compound & theory & remark & result \\
\hline
Ag(111)–AlN(10$\bar{1}$0) interface & r²SCAN+rVV10 & - & interface distance d$_{int}$ 2.26 Å \\
interface of Na$_{0.5}$Ag$_{0.5}$TaO$_3$ with K$_{0.5}$Ag$_{0.5}$Ta$_{0.25}$Nb$_{0.75}$O$_3$, pseudomorphic on SrTiO$_3$(001) & a dielectric-dependent hybrid with spin–orbit coupling & this method failed a lab check: barrier for electrons & E$_c$(K$_{0.5}$Ag$_{0.5}$Ta$_{0.25}$Nb$_{0.75}$O$_3$) - E$_c$(Na$_{0.5}$Ag$_{0.5}$TaO$_3$) -0.811 eV \\
Ti2In5 on Ge(001) & r²SCAN with HSE06 band edges & this method failed its lab check & φ$_{Bn}$ 0.43 eV; φ$_{Bp}$ 0.22 eV \\
InGaAs$_2$(001)/TaB$_2$ interface & r²SCAN with HSE06 band edges & this method failed a lab check: a barrier's change between two contacts on one III–V crystal; this method failed a lab check: a barrier's change between two nitrides or other such compounds on Si or Ge & φ$_{Bn}$ -0.07 eV; φ$_{Bp}$ 0.59 eV \\
Fm-3m HoS(100) on Fddd Ag2SO4(011) & r²SCAN+rVV10 & - & shortest interfacial contact distance 2.10 Å; interface dipole barrier -2.02 eV \\
cubic TiN(100) on tetragonal CdSiAs$_2$(101) & r²SCAN+rVV10 & this method failed a lab check: work of separation & W$_{sep}$ 0.45 J/m² \\
amorphous Al$_{0.5}$Y$_{0.5}$O$_{1.09}$N$_{0.27}$ on top of 4H-SiC & dielectric-dependent PBE0 & a learned potential made the glass & theoretical dielectric film band gap (E$_g$) 4.891 eV \\
trigonal PtSe$_2$(0001) on cubic BaF$_2$(111) & r²SCAN+rVV10 & - & shortest interfacial contact distance 3.07 Å; interface dipole barrier 0.30 eV \\